{"compound": "4H-silicon carbide", "system": "Fᵢ-Vac_Si complex, 4H polytype, charge -1, spin 1, on the hexagonal site of Si, about Cs symmetry, nucleus: C with 4 Si at 1.87 to 1.90 Å, 2.93 Å from the atom with the most spin", "method": "PBEsol on HSE06 geometries", "¹³C isotropic hyperfine parameter a_iso [MHz]": 6.72, "axial component b of the carbon-13 hyperfine tensor (A∥ = a + 2b) [MHz]": 1.32, "Voronoi spin population of the atom [electrons]": 0.026}